Simulation summary

r2SCAN gives the N-S pair (N(O)–S(O)) in alpha-quartz SiO2 in P3221 (net charge +1 e) an O Bader charge (one atom, 3.1 Å from the defect center) of -1.61 e, a Si Bader charge (one atom, 3.4 Å from the defect center) of 3.09 e, an O Bader charge (one atom, 3.5 Å from the defect center) of -1.61 e, an O Bader charge (one atom, 3.6 Å from the defect center) of -1.62 e, an average partial charge from Bader analysis of 2 oxygen atoms 3.9 Å away from the defect center of -1.61 e and an O Bader charge (one atom, 4.1 Å from the defect center) of -1.61 e.
r2SCAN on r2SCAN+rVV10 geometries gives an O atom (in C4H10O3P; bonded to H and P; donating an H bond to O) of reacted BuPO3H2 (split into C4H10O3P (on Hf) and H (on O)) on hydroxylated m-HfO2(-111) slab with 2.3 singly coordinated and 2.3 bridge-bonded OH groups per nm² of surface (surface concentration Γ = 0.76 nm⁻²) (remark: other products may be lower) a net Bader charge of the oxygen atom in the ground state of -1.48 e, a final-state partial charge on O from Bader analysis, including the charge of the core hole of -0.85 e and an adsorbate's uptake of Bader electrons in response to core ionisation (overstates the charge transfer) of 0.17.